First-principles data

the first transition state in the aqueous cleavage of the Al-N bond of [Al(OH)3-NH2]⁻ (a cluster model of AlN in an alkali) by HF with H3O⁺ (3 further explicit waters, etchant at 1 mol/L, its parts already together, a path on which the metal first binds the new group; at this point: Al-F forms and 3 H transfers) was studied in ωB97M-V/SMD//B3LYP-D4, where its Wiberg bond index of the Al–N bond to the leaving group equals 0.38, its intrinsic atomic orbital partial charge on the central aluminum atom equals 1.50 e, its IAO partial charge of the leaving nitrogen atom equals -0.81 e and its bond order (Wiberg) of the nascent Al–F bond equals 0.15.
Within HSE06, N at an interstitial site in 3C-silicon carbide (space group F-43m) (charge-state-specific ground-state geometry) (remark: not checked against measurements) is found to have an Ω_rel at q = 0 of 11.4 Å^3, a lowest (most negative or least positive) strain derivative of the formation energy among defect orientations, (001) biaxial tension, q = 0 of -316 meV/%, a largest (most positive or least negative) strain derivative of the formation energy among defect orientations, (001) biaxial tension, q = 0 of -23 meV/%, a lowest slope of formation energy vs. tensile strain among defect orientations, uniaxial stress along [110], charge 0 of -167 meV/% and a dE_f/dε for uniaxial stress ∥ [110] (ε > 0 in tension, q = 0, max. over orientations) of 4 meV/%.
Within LAK + Boltzmann transport with a constant mean free path, Ni3Sn-type LaAl3 (space group P63/mmc) (r2SCAN structure) (remark: the same calculation in r2SCAN missed its lab check; the mean Hall coefficient's sign depends on the scattering that is assumed; so anisotropic that a polycrystal's value can lie far from the mean) is found to have a 295 K ordinary Hall coeff. (low field, B along a, − for electrons, + for holes) of 2.76 ×10⁻¹⁰ m³/C, a normal Hall coefficient at 295 K in a weak magnetic field parallel to c (negative for n-type conduction) of -9.15 ×10⁻¹⁰ m³/C and a direction-averaged initial slope dρ_H/dB of the ordinary Hall resistivity at 295 K (negative if electron-like) of -1.21 ×10⁻¹⁰ m³/C.
The reaction Si-H + HCl → Si-Cl + H2 of one molecule with one Si-H bond in hydrogenated a-SiC containing 42 atom % H (Si40C44H60 supercell) (one 1.48 Å bond sampled as typical, leaving H initially bonded to 1 Si, attacked Si lying 1.48 Å from its H neighbour and 1.85, 1.87 and 1.89 Å from its three C neighbours) was studied in rev-vdW-DF2 on r2SCAN+rVV10 geometries (remark: barely checked against measurements; the glass is a bond-switching model; probably about 0.2 eV too low, to judge by coupled cluster on molecules), where its reaction barrier measured from the free molecule and the empty glass equals 1.64 eV and its transition-state energy above the molecule's lowest state beside the bond equals 1.53 eV.
The F-vacancy pair (F_{O}–V_{O}) in corundum (aluminum oxide) (charge 0, spin 1/2, about C1 symmetry, nucleus: Al with 5 O at 1.88 to 2.01 Å, 2.71 Å from the atom with the most spin) was studied in DD-PBE0 on HSE06 geometries, where its e²qQ/h of ²⁷Al equals -6.61 MHz and its Voronoi atomic spin population ρ equals 0.187 electrons.
fcc rhodium metal was studied in r2SCAN + Boltzmann transport, where its ρ_ph(295 K) equals 4.50 micro-ohm cm, its ρ_ph(373 K) equals 5.83 micro-ohm cm and its ρ_ph(673 K) equals 10.9 micro-ohm cm.
Within r²SCAN, Zn at the Σ9 (114)[1-10] symmetric tilt grain boundary in bcc Mo (one solute atom per 0.84 nm²) (remark: only its sign was checked against measurements) is found to have a free-surface minus interface segregation energy per solute atom (Rice-Wang, negative = embrittling), with the solute at its as-cleaved surface site of -0.94 eV and a change in work of separation per unit area (solute left in its as-cleaved position) of -0.18 J/m².
missing O atom near the interface of amorphous Al2O3 with amorphous InGaZn4O7 (d = 1.4 Å from interface 2 into a-InGaZn4O7, first shell 2 In / 2 Zn) was studied in HSE06 (remark: one site in one model; the glass itself may hold the carrier; not converged with the cell's size; a lower structure may be missing; this method missed its lab check), where its ε(+2/0) − E_VBM, a-InGaZn4O7 equals 2.32 eV, its thermodynamic transition level (+2/0), energy below the conduction band minimum of amorphous InGaZn4O7 equals 0.16 eV, its ε(+2/0) − E_VBM, a-Al2O3 equals 2.46 eV and its thermodynamic transition level (+2/0), energy below the conduction band minimum of amorphous Al2O3 equals 2.98 eV.
solid In(C5H10NOS)(Et)2 (C5H10NOS has SMILES CCN(CC)C(=O)[S-]) (molecules joined by long bonds, space group P21/c, 4 formula units per primitive cell) was studied in rev-vdW-DF2, where its d_avg(In–S) equals 2.628 angstrom, its d_avg(In–C) equals 2.185 angstrom, its closest approach of carbon and hydrogen atoms in different molecules equals 2.75 angstrom, its minimum intermolecular H–H distance equals 2.19 angstrom, its closest approach of sulfur and hydrogen atoms in different molecules equals 2.98 angstrom and its closest approach of indium and oxygen atoms in different molecules equals 2.50 angstrom.
Within HSE06 + transition-state theory with a kT/h prefactor, V_O near the SiO2/Si0.5Ge0.5(001) interface, Si0.5Ge0.5 strained to Si (0.9 Å into the Si0.5Ge0.5 from interface 1, total charge 0, reaction: Si-Si + H2 → Si-H + H-Si) (remark: one path at one site in one model; not checked against measurements) is found to have a log10 of the reverse-reaction rate per second with zero-point vibrational energy correction, 125 °C of -12.4 and a log10 of the reverse-reaction rate per second with zero-point vibrational energy correction, 400 °C of -1.8.
Fe at an interstitial site in cubic boron nitride (space group F-43m) (q = +2) was studied in HSE06 (partly with r2SCAN force constants) + T-matrix (remark: not checked against measurements; the defect's scattering is probably a little low; a weak resonance can come from the cell's size; from a small supercell, whose images affect the defect strongly; rough, as a distortion around the defect is nearly unstable), where its frequency of resonant phonon scattering equals 3.3 THz.
Within r2SCAN+rVV10, HfO2 (polar orthorhombic, No. 29) doped with La and W on 12.5% and 6.25% of the cation sites respectively (σ = 0, Hf26La4W2O64 SQS (one configuration), monodomain, direction 1 = longest axis, direction 3 = +P defined from the fluorite structure) (remark: not checked against measurements) is found to have a stiffness tensor element c44 of 79 GPa, a stiffness tensor element c55 of 67 GPa and a stiffness tensor element c66 of 99 GPa.